Calculated properties

compound & system & theory & remark & A$_{iso}$(⁷⁵As) [MHz] & axial component T of the As-75 hyperfine tensor (A∥ = a$_{iso}$ + 2T) [MHz] \\
\hline
GaAs & vacancy–magnesium complex (V$_\text{As}$–Mg$_\text{Ga}$), charge +1, spin 1/2, about C3v symmetry, nucleus: As with 4 Ga at 2.45 to 2.46 Å, 6.03 Å from the atom with the most spin, mean of 6 alike & HSE06 & this charge is never the stable one; not fully relaxed; the isotropic part lacks core polarization; in a test radical the isotropic part was over 25% off the all-electron value & 15.4 & 1.23 \\